Computed values

Formula & Symmetry & System & Method & Result \\
\hline
C15b HfNi5 & - & +3% uniaxial strain parallel to [110] & SCAN & density of electronic states g(E) within roughly 0.2 eV on either side of the Fermi level 0.675 states/eV per atom \\
rutile-type RuO2 & - & -2.4% (001) biaxial strain & r2SCAN & density of electronic states g(E) within roughly 0.2 eV on either side of the Fermi level 0.435 states/eV per atom; strain energy per atom 18.16 meV atom⁻¹; avg. in-plane stress (+ = tension) -11.92 GPa \\
WTi3Si4 & Pmm2, No. 25 & -4.5% uniaxial strain parallel to [001] & optB88-vdW & density of electronic states g(E) within roughly 0.2 eV on either side of the Fermi level 0.565 states/eV per atom \\
PtIrNiAl & R3m & - & optB88-vdW & density of electronic states g(E) within roughly 0.2 eV on either side of the Fermi level 0.974 states/eV per atom \\
WMoN2 & P3m1 & +0.5% biaxial strain in the (0001) plane & LDA & density of electronic states g(E) within roughly 0.2 eV on either side of the Fermi level 0.338 states/eV per atom; strain energy per atom 1.095 meV atom⁻¹; avg. in-plane stress (+ = tension) 3.944 GPa \\
HfCrN2 & P-3m1, No. 164 & - & WC & density of electronic states g(E) within roughly 0.2 eV on either side of the Fermi level 0.318 states/eV per atom; average vF 3.908 10⁵ m/s; spin polarization ratio near the Fermi energy 21.83 %; maximum site-projected spin moment 2.217 μB \\
TiTaRuCo & P4mm, No. 99 & +2% (110) biaxial strain & PBE & density of electronic states g(E) within roughly 0.2 eV on either side of the Fermi level 0.702 states/eV per atom; spin polarization ratio near the Fermi energy 28.37 %; maximum site-projected spin moment 1.322 μB; strain energy per atom 10.90 meV atom⁻¹; avg. in-plane stress (+ = tension) 5.856 GPa \\
ordered Ba0.5Ca0.5GaBi & P2/m, No. 10 & +2.4% uniaxial strain parallel to [100] & PBEsol & density of electronic states g(E) within roughly 0.2 eV on either side of the Fermi level 0.370 states/eV per atom; strain energy per atom 1.922 meV atom⁻¹; σ_uniaxial (tensile > 0) 0.855 GPa \\